Calculated properties

The arsenic–iron complex (As<sub>N</sub>–Fe<sub>Ga</sub>) in wurtzite gallium(III) nitride (space group P6<sub>3</sub>mc) (charge +2, spin 5/2, about Cs symmetry, nucleus: Ga with 4 N at 1.91 to 1.98 Å, 2.78 Å from the atom with the most spin) was studied in HSE06 (remark: a state with opposed spins is lower; not HSE06's ground state; the isotropic part lacks core polarization), where its ⁶⁹Ga isotropic hyperfine coupling equals 4.23 MHz and its dipolar hyperfine coupling T(⁶⁹Ga) (A∥ = A<sub>iso</sub> + 2T) equals 0.59 MHz. Within PBEsol on HSE06 geometries, vanadium (V, which isn't a vacancy) on Ga's site in β-Ga2O3 (space group C2/m) (charge +1, spin 1/2, on the Ga site with 6 O at a mean 2.00 Å, about Cs symmetry, nucleus: Ga with 4 O at 1.82 to 1.89 Å, 3.34 Å from the atom with the most spin, mean of 2 alike) (remark: the isotropic part lacks core polarization) is found to have a ⁶⁹Ga isotropic hyperfine coupling of 5.31 MHz and a dipolar hyperfine coupling T(⁶⁹Ga) (A∥ = A<sub>iso</sub> + 2T) of 0.38 MHz. The silicon–vacancy complex (Si<sub>As</sub>–V<sub>As</sub>) in zinc blende gallium(III) arsenide (space group F-43m) (charge +1, spin 1/2, about Cs symmetry, nucleus: Ga with 4 As at 2.45 to 2.48 Å, 4.03 Å from the atom with the most spin) was studied in r2SCAN on HSE06 geometries (remark: this charge is never the stable one; the isotropic part lacks core polarization; in a test radical the isotropic part was over 25% off the all-electron value), where its ⁶⁹Ga isotropic hyperfine coupling equals 60.9 MHz and its dipolar hyperfine coupling T(⁶⁹Ga) (A∥ = A<sub>iso</sub> + 2T) equals 4.69 MHz. N on P's site next to O on P's site in zinc-blende GaP (space group F-43m) (charge 0, spin 1/2, about Cs symmetry, nucleus: Ga with 1 N at 2.02 Å and 3 P at 2.38 to 2.40 Å, 3.35 Å from the atom with the most spin) was studied in PBEsol on HSE06 geometries (remark: the isotropic part lacks core polarization), where its ⁶⁹Ga isotropic hyperfine coupling equals 109 MHz and its dipolar hyperfine coupling T(⁶⁹Ga) (A∥ = A<sub>iso</sub> + 2T) equals 4.42 MHz.